## (110)-oriented cubic RuRhAlSi surface in F-43m, No. 216, film thickness 4.2 Å
DFT-LDA results
remark: doubtful
DOS near EF (about ±0.2 eV): 0.749 states/eV per atom

## (110)-oriented monoclinic In5Sn6 surface in C2/m, No. 12, film thickness 10.8 Å
HSE06 hybrid DFT results
DOS near EF (about ±0.2 eV): 0.364 states/eV per atom

## (010)-oriented orthorhombic Zr3S surface in Cmcm, No. 63, film thickness 10.0 Å
r2SCAN meta-GGA results
DOS near EF (about ±0.2 eV): 0.954 states/eV per atom

## (100)-oriented tetragonal CaAuCuGe2 surface in I-4m2, No. 119, film thickness 10.6 Å
DFT-LDA results
DOS near EF (about ±0.2 eV): 0.453 states/eV per atom